First-principles data

monoclinic hafnium(IV) oxide, substitutional Si on the Hf site complexed with substitutional W on the Hf site (SiHf–WHf), charge -2, spin 1, about C1 symmetry, nucleus: O with 3 Hf at 2.07 to 2.12 Å, 3.84 Å from the atom with the most spin; DD-PBE0 on HSE06 geometries (remark: may be spin-contaminated); Fermi contact hyperfine coupling a_iso of ¹⁷O: 22.9 MHz; uniaxial hyperfine constant b of the oxygen-17 nucleus (A∥ = a + 2b): 2.49 MHz; e²qQ/h for ¹⁷O: 0.91 MHz; ∫(ρ↑ − ρ↓) dV over the atom's Voronoi cell: -0.052 electrons
hafnium zirconate (HfZrO4) in Pc, substitutional Ta on the Hf site complexed with interstitial H (Ta_Hf–H_i), polar orthorhombic phase, Hf and Zr in alternate (001) planes, charge -1, spin 1/2, about C1 symmetry, nucleus: O with 1 Ta at 2.05 Å, 2 Zr at 2.05 to 2.13 Å and 1 H at 2.28 Å, 2.05 Å from the atom with the most spin; HSE06; Fermi contact hyperfine coupling a_iso of ¹⁷O: -1.51 MHz; uniaxial hyperfine constant b of the oxygen-17 nucleus (A∥ = a + 2b): -5.66 MHz; e²qQ/h for ¹⁷O: 2.61 MHz; asymmetry parameter of the electric-field-gradient (EFG) tensor: 0.49; ∫(ρ↑ − ρ↓) dV over the atom's Voronoi cell: 0.051 electrons; p-orbital spin population in the atom's PAW sphere: 0.015 electrons
monoclinic zirconium(IV) oxide in P21/c, substitutional Al on the Zr site complexed with an O vacancy (AlZr–VO), charge 0, spin 1/2, on the O site with 3 Zr at a mean 2.09 Å, about C1 symmetry, nucleus: O with 1 Al at 1.85 Å and 2 Zr at 2.05 to 2.17 Å, 4.1 Å from the atom with the most spin; HSE06; Fermi contact hyperfine coupling a_iso of ¹⁷O: -7.86 MHz; uniaxial hyperfine constant b of the oxygen-17 nucleus (A∥ = a + 2b): -1.11 MHz; e²qQ/h for ¹⁷O: -1.39 MHz; asymmetry parameter of the electric-field-gradient (EFG) tensor: 0.34; ∫(ρ↑ − ρ↓) dV over the atom's Voronoi cell: 0.021 electrons; s contribution to the site's PAW-sphere spin magnetisation: 0.001 electrons
rutile titanium(IV) oxide in P42/mnm, substitutional Pd on the Ti site (PdTi), charge +1, spin 1/2, about C1 symmetry, nucleus: O with 3 Ti at 1.92 to 2.03 Å, 2.74 Å from the atom with the most spin, mean of 2 alike; r2SCAN on HSE06 geometries (remark: a lower, rearranged state exists; in a test radical the isotropic part was over 25% off the all-electron value); Fermi contact hyperfine coupling a_iso of ¹⁷O: -6.60 MHz; uniaxial hyperfine constant b of the oxygen-17 nucleus (A∥ = a + 2b): -5.93 MHz
alpha-Al2O3 in R-3c, Mo on Al's site, charge -1, spin 1, about C3 symmetry, nucleus: O with 4 Al at 1.85 to 1.98 Å, 3.8 Å from the atom with the most spin, mean of 3 alike; HSE06; Fermi contact hyperfine coupling a_iso of ¹⁷O: -0.96 MHz; uniaxial hyperfine constant b of the oxygen-17 nucleus (A∥ = a + 2b): -0.22 MHz; e²qQ/h for ¹⁷O: 2.38 MHz; asymmetry parameter of the electric-field-gradient (EFG) tensor: 0.40; ∫(ρ↑ − ρ↓) dV over the atom's Voronoi cell: 0.001 electrons
α-quartz SiO2 in P3221, Ga on Si's site next to interstitial Cu, charge +1, spin 1/2, about C1 symmetry, nucleus: O with 2 Si at 1.63 to 1.64 Å, 2.67 Å from the atom with the most spin; PBEsol on HSE06 geometries; Fermi contact hyperfine coupling a_iso of ¹⁷O: -12.1 MHz; uniaxial hyperfine constant b of the oxygen-17 nucleus (A∥ = a + 2b): -3.69 MHz; e²qQ/h for ¹⁷O: -4.68 MHz; ∫(ρ↑ − ρ↓) dV over the atom's Voronoi cell: 0.021 electrons
monoclinic gallium sesquioxide, substitutional Fe on the Ga site complexed with substitutional Mg on the Ga site (FeGa–MgGa), charge -1, spin 5/2, on the Ga site with 6 O at a mean 2.00 Å and the Ga site with 6 O at a mean 2.00 Å, about C1 symmetry, nucleus: O with 3 Ga at 1.85 to 2.09 Å and 1 Fe at 2.07 Å, 2.07 Å from the atom with the most spin; r2SCAN on HSE06 geometries (remark: in a test radical the isotropic part was over 25% off the all-electron value); Fermi contact hyperfine coupling a_iso of ¹⁷O: -11.3 MHz; uniaxial hyperfine constant b of the oxygen-17 nucleus (A∥ = a + 2b): -3.07 MHz